Calculations on substitutional silver on the hafnium site (AgHf) in HZO (HfZrO4) [Pc, #7] (polar orthorhombic phase, Hf and Zr in alternate (001) planes, charge -1, atom: Ag with 6 O at 2.02 to 2.58 Å, part of the defect) with r2SCAN ΔSCF (remark: such values missed their lab check, which had only other elements; less sure, as charge may have moved towards the hole) yield an Ag 3d BE shift referenced to the silver-on-hafnium defect with charge -3 of 3.23 eV and a core-hole screening contribution to the Ag 3d binding-energy shift with respect to substitutional Ag_Hf with charge -3 of -2.08 eV.